DFT results

Formula, Symmetry, System, Theory, Remark, Result
"wurtzite Al0.083In0.917N, 180° domain wall, (11-20) wall plane", -, "armchair IDB, one randomly generated alloy supercell, N = 240 sites", r²SCAN+rVV10, -, monodomain lattice parameter a 3.498 Å; single-domain lattice constant c 5.647 Å
gaseous Ti(CH2tBu)Cl3, -, name: trichloro(neopentyl)titanium, ωB97M-V//ωB97X-D3(BJ), not checked against measurements; the ion is at best metastable, adiabatic IE 9.10 eV
amorphous Ga-Zn oxide (Ga:Zn = 1:1), -, "Zn atom (bonded to 4 O and 1 H; to 4 O without the defect; 2.11 Å from the defect) at interstitial H (charge -1; as H on metal; nearest metals Ga at 1.5 Å, Zn at 2.1 Å, Ga at 2.7 Å, Zn at 2.9 Å and Ga at 3.1 Å)", HSE06 on r²SCAN geometries, such values missed their lab check; a learned potential made the glass; usually not the lowest form at this charge; includes a lasting rearrangement of the glass, nuclear quadrupole coupling constant C_Q of ⁶⁷Zn -24.6 MHz
pristine Al(111) after an uptake of 14.5 Cl atoms nm⁻², -, "recoil ejection of AlCl from the surface, kick along the outward normal to the group fragment of 1 Al and 1 Cl as a whole with ligands that it shared with its neighbours, which has 8 Al-Al and 1 Cl-Al bonds to the surface and whose Al lies 5.68 Å below the highest atom, 0.83 nm² cell at 0 K, one trajectory after a recoil of 11.31 eV, the departing fragment being the kicked atoms with any ligands that hung on them, less any that have broken away", r²SCAN molecular dynamics, -, "F_restore on the departing fragment, t = 377.68 fs 1.37 eV/Å; F_restore on the departing fragment, t = 420.14 fs -0.05 eV/Å; F_restore on the departing fragment, t = 470.41 fs -0.64 eV/Å"
"hydroxylated wurtzite ZnO(0001), with 5.6 bridging OH per nm²", -, "reaction O-H* + InCl3 → O-InCl2* + HCl (first ligand exchange), 1.08 nm² cell", RPBE//r²SCAN+rVV10, not checked against measurements; includes a rearrangement of the surface; the polar slab has an unscreened field, reactant adsorption energy (negative if bound) -1.72 eV
bulk PbF2, Fm-3m, etch reaction PbF2(s) + 2 CH4(g) → Pb(CH3)2(g) + 2 HF(g), RPBE//r²SCAN+rVV10, only r2SCAN+rVV10 has a lab check's verdict, overall energy of reaction per atom etched 4.49 eV
amorphous Al2O3 on amorphous InGaZn4O7, -, O atom (bonded to 3 Al at 1.77 to 1.79 Å; 1.7 Å from the defect's centre; 3.7 Å into the amorphous Al2O3 from the interface) at an O vacancy with added H (charge +3; 3.7 Å into the amorphous Al2O3 from the interface) in a stack, PBEsol ΔSCF on HSE06 geometries, atoms' shifts narrowly missed their lab check; one small model of the interface; includes a wider rearrangement of the stack; atoms move off their sites; the passivant doesn't stay bonded at the defect; a lower structure may be missing, "change in the same atom's O 1s binding energy on introducing the defect 1.36 eV; O 1s ΔBE, initial-state part (with defect minus without, same atom) 1.34 eV; contribution of final-state screening to the oxygen 1s XPS shift compared with the same atom without the defect 0.02 eV"
amorphous In-Ga-Zn oxide (In:Ga:Zn = 2:3:1), -, "O atom (bonded to 1 In, 2 Ga and 1 Zn; 2.41 Å from the defect) at an O vacancy holding two H (charge 0; as two H on metals; the missing O was bonded to 1 In and 2 Ga; nearest metals Ga at 1.8 Å, In at 2.2 Å, Ga at 2.4 Å, Ga at 3.4 Å and Ga at 3.8 Å)", HSE06 on r²SCAN geometries, such values missed their lab check; a learned potential made the glass, ¹⁷O QCC (C_Q) -1.93 MHz
CaMgSi2O6 in non-crystalline form, -, "reaction Mg-O + NH3 → Mg-NH2 + H-O of one molecule with one Mg-O bond, one representative bond (d = 1.96 Å), attacked Mg with 4 O neighbours, leaving O with 1 Si, 1 Mg and 1 Ca neighbours at 104° and 127° to the bond", r²SCAN+rVV10, not checked against measurements; a learned potential made the glass; other bonds change too; the search is unsure in glasses with a metal, reactant complex energy with respect to the isolated molecule and the empty glass -0.01 eV
reaction Rh(cod)(Cp)* + H* → Rh(cod)* + CpH* on Rh(111) precovered with 10.2 H per nm², -, "1.57 nm² cell, cod: 1,5-cyclooctadiene", harmonic transition-state theory on rev-vdW-DF2, "this method missed its lab check on clean surfaces' barriers; a lower path may have been missed; only an estimate, as no saddle converged; may be too fast, as any rise to the separated fragments isn't counted", log10 of the forward rate constant in site⁻¹ s⁻¹ at 200 °C and unit coverages 2.9; log10 of the forward rate constant in site⁻¹ s⁻¹ at 300 °C and unit coverages 4.6; log10 of the forward rate constant in site⁻¹ s⁻¹ at 400 °C and unit coverages 5.8
amorphous In-Ga-Zn oxide (In:Ga:Zn = 3:1:2), -, "Ga atom (bonded to 4 O; 2.62 Å from the defect) at an O vacancy with one H 2.1 Å away (charge -1; as H on metal; the missing O was bonded to 3 In; the metals nearest to the vacant site are In at 1.8 Å, In at 2.1 Å, In at 2.5 Å, In at 3.7 Å and In at 3.7 Å)", HSE06 on r²SCAN geometries, "such values missed their lab check; a learned potential made the glass; the structure isn't a minimum in HSE06; it may ionize in a larger cell; metals trap two of the electrons, and in HSE06 such forms are almost never as stable as charge +1; the sign means little, as η is near 1", C_Q(⁷¹Ga) -14.5 MHz
InAlP2 (P-4m2) with Se on 1.56% of the P sites (3.4×10²⁰ cm⁻³), -, "ordered alloy, periodic array of neutral dopants, at the undoped r2SCAN lattice, no spin-orbit coupling", r2SCAN meta-GGA, the same calculation in HSE06 missed its lab check, theoretical doping-induced change in the separation of the host-like conduction and valence band edges -0.014 eV